First-principles data

With PBEsol, we obtain for monoclinic ordered In₁.₅Ga₀.₅S₂Te in No. 8 (pressurized to 6 GPa) a volume of 24 Å³/atom.